Calculated properties

Crystal, Space group, Method, Result
Hf₂RuPdBi₂, #122, DFT-r2SCAN, ab-plane hole mass 0.46 m₀; hole eff. mass (c direction) 0.44 m₀
Sr₄As₂O, #139, r2SCAN+rVV10, electric field gradient (EFG) Vzz at arsenic nuclei -5.15 ×10²¹ V/m²; As-site field-gradient asymmetry parameter 0.00; absolute value of eQV_zz/h at the arsenic nucleus 38.7 MHz; maximum arsenic nuclear quadrupole resonance (NQR) frequency 19.4 MHz; electric field gradient (EFG) Vzz at oxygen nuclei 4.65 ×10²¹ V/m²; O-site field-gradient asymmetry parameter 0.00
Ni₇Si₂Sb, #139, DFT-r2SCAN, minimum Ni–Si interatomic distance 2.26 angstrom; shortest Ni–Ni distance 2.61 angstrom; minimum Ni–Sb interatomic distance 2.61 angstrom
PbGa₄S₇, #7, DFT-r2SCAN, ΔHf -0.82 eV/atom